{"compound": "Si etch reaction in which HF2⁻(aq) accompanied by NH4⁺(aq) cleaves the Si-Si bond of the model cluster SiH(OH)2-SiH3", "system": "with 3 extra water molecules treated explicitly, 1 mol L⁻¹ preassembled etchant, via an associative pathway", "method": "ωB97M-V/SMD//B3LYP-D4", "remark": "this method missed its lab check", "reactant-complex free energy at 25 °C, referenced to the free reactants [kJ/mol]": 15.2, "Gibbs free energy of the first transition state (Si-F bond formation) relative to the separated reactants at 25 °C [kJ/mol]": 47.0, "G(first intermediate, adduct) − G(separated reactants) at 25 °C [kJ/mol]": 38.1, "Gibbs free energy of TS2 (Si–Si bond cleavage) relative to the separated reactants at 25 °C [kJ/mol]": 58.9, "Gibbs free energy of the second intermediate (bond cleaved, new group on the central atom) relative to the separated reactants at 25 °C [kJ/mol]": 40.7, "ΔGPC relative to isolated reactants (T = 25 °C) [kJ/mol]": -119.0}
{"compound": "zinc-blende ZnSe", "space_group": "F-43m, no. 216", "system": "selenium divacancy, ground-state structure at each charge state q", "method": "r2SCAN", "remark": "the pair may not be bound; not checked against measurements", "lowest principal value of the force dipole tensor at defect charge q = +4, Fermi level at the top of the valence band (positive when it dilates the crystal) [eV]": 22.1, "middle of the three eigenvalues of the elastic dipole P, charge state q = +4, Fermi level pinned at the VBM, P > 0 for expansion [eV]": 23.1, "largest eigenvalue of the defect force-dipole tensor at charge +4, with the Fermi level at the valence band edge (positive when the defect expands the lattice) [eV]": 23.5}
{"compound": "amorphous mixed oxide of indium, gallium and zinc in the atomic proportions 3:1:1", "system": "O atom (bonded to 3 In and 1 Ga at 2.00 to 2.32 Å), pristine, quenched model 6", "method": "HSE06 on r2SCAN geometries", "remark": "such values missed their lab check; a learned potential made the glass", "¹⁷O quadrupole coupling C_Q (eQV_zz/h) [MHz]": 2.46}
{"compound": "the reaction Ti(Cp)* → Ti(cyclo[CCHCHCHCH])* + H* on Si/Ti-terminated Ti5Si3(0001)", "method": "rev-vdW-DF2", "remark": "this method missed its lab check", "activation energy from the adsorbed reactant [eV]": 0.77}
{"compound": "amorphous mixed oxide of indium, gallium and zinc in the atomic proportions 2:1:3", "system": "Ga atom (bonded to 4 O; 3.48 Å from the defect) at interstitial H (charge -1; as H on metal; nearest metals Zn at 1.7 Å, Zn at 1.8 Å, Zn at 1.9 Å, Ga at 3.5 Å and In at 3.5 Å)", "method": "LAK on r2SCAN geometries", "remark": "such values missed their lab check; a learned potential made the glass; usually not the lowest form at this charge; includes a lasting rearrangement of the glass", "C_Q (e²qQ/h) of ⁷¹Ga [MHz]": 15.5}
{"compound": "the reactant complex of the gas-phase oxidative addition RhCl(CO) + H2S → RhH(SH)Cl(CO)", "system": "triplet", "method": "ωB97M-V//ωB97X-D3(BJ)", "remark": "not checked against measurements", "enthalpy change from the free reactants at 298 K [kJ/mol]": -60.4}
{"compound": "low-cristobalite SiO2(101) carrying 4.9 single (Q³) SiOH groups per 100 Å²", "system": "reaction O-SiH2I* + OH → O-SiHI* + H2O (hydrogen abstraction by a radical; following O-H* + SiH2I2 → O-SiH2I* + HI; the grafted Si is bonded to one O of the surface), 1.63 nm² surface cell", "method": "r2SCAN+rVV10", "remark": "the saddle may be that of another motion; charges from the smooth valence density", "Bader charge on the reacting Si atom in the transition state [e]": 2.68, "Bader charge on the reacting H atom in the transition state [e]": -0.62, "Bader charge on the reacting O atom in the transition state [e]": -0.63}
{"compound": "AlOs", "space_group": "Pm-3m, no. 221", "system": "substitutional Ga on the Os site, chemical potentials bounded by the elemental phases or spontaneous vacancy formation, competing compounds not considered", "method": "r2SCAN", "remark": "not checked against measurements", "solution energy of Ga under Os-rich conditions, relative to bulk Ga [eV]": 0.37, "solution energy of Ga under Al-rich conditions, relative to bulk Ga [eV]": -0.51}